DFT results

The reaction H2O(g) → O(surface) + H2(g) on 2D MoS$_{2}$ (one monolayer thick) after uptake of 2.9 O atoms per nm² (surface unit cell of 1.40 nm²) was studied in RPBE//r²SCAN+rVV10 (remark: not checked against measurements; this coverage is unstable against its neighbours, or a lower structure was missed), where its mean ΔE$_{rxn}$ from zero up to this coverage equals 2.13 eV.

Within r²SCAN+rVV10 on rev-vdW-DF2 geometries, an ordered monolayer of the silanetriol C18H40O3Si (O-H* + R-Si(OH)3 → O-Si(OH)2R* + H2O, R = octadecyl) on hydroxylated (0001) surface of α-Al$_{2}$O$_{3}$ with a bridging OH coverage of 15.3 per nm² (remark: this kind of calculation missed its lab check; the silanes aren't cross-linked) is found to have a preferred areal density based on per-molecule energy (3.41 versus 5.11) of 3.41 molecules/nm².

the gas-phase reaction BCl2(OEt) → BHCl2 + MeCHO was studied in ωB97M(2)//PBE0-D3(BJ) (remark: not checked against measurements), where its heat of reaction at 298 K (ΔH, negative if exothermic) equals 200.2 kJ/mol.

Within r²SCAN+rVV10, the reaction Mo(C6H6)2 → C12H11Mo* + H* (by C-H scission) on clean Mo(110) (1.12 nm² surface unit cell) (remark: crowded by its periodic images) is found to have a partial charge of the reacting Mo atom at the transition state from Bader analysis of 0.22 e, a partial charge of the reacting C atom at the transition state from Bader analysis of -0.35 e and a partial charge of the reacting H atom at the transition state from Bader analysis of -0.13 e.

Within HSE06+rVV10 on r²SCAN+rVV10 geometries, one Bi atom on a perfect, vacancy-free 1H-MoS$_{2}$ ML sheet (freestanding) (remark: the same calculation in r2SCAN+rVV10 missed its lab check) is found to have a −ΔE$_{ads}$ at the most stable site, relative to the free atom of 0.37 eV and a transition-state energy relative to the isolated atom, for passage through the sheet of 6.56 eV.

Within rev-vdW-DF2//PBE0-D3(BJ), the gas-phase reaction CO2 → CO + O (remark: not checked against measurements) is found to have a ΔH$_{rxn}$ at 298 K of 592.2 kJ/mol.

The reaction Ru(PhEt)(Et-chd) → Ru(PhEt)* + Et-chd* (Ru(PhEt)(Et-chd) = (1-ethyl-1,4-cyclohexadiene)(ethylbenzene)ruthenium) at a full inhibitor layer of pyridine (bound by pyridine → C5H4N* + ½ H2; 4.5 per nm²) on TiN (100), bare (1.78 nm² surface unit cell) was studied in rev-vdW-DF2//r²SCAN+rVV10 (remark: not checked against measurements; a structure isn't fully relaxed; a surface atom is drawn up, over an unknown barrier; from a constrained structure, not a true saddle; its electronic state is in doubt), where its transition-state energy relative to the adsorbed state equals 7.16 eV.

A hafnium–lithium defect pair (HfIn–LiZn) in ZnGaInO$_{4}$ in P2/m, no. 10 (chemically ordered cations, lowest-energy relaxed structure in each charge state) was studied in HSEsol (remark: the pair may not be bound; one charge would lose its carrier to a band; not checked against measurements), where its charge-state transition level (+1/+2) referenced to the VBM equals -0.04 eV, its d(E$_{T}$ − E$_{V}$)/dp, +2/+1 level equals -26 meV/GPa and its pressure dependence of the (+2/+1) level depth below E$_{C}$, d(E$_{C}$ − E$_{T}$)/dP equals 48 meV/GPa.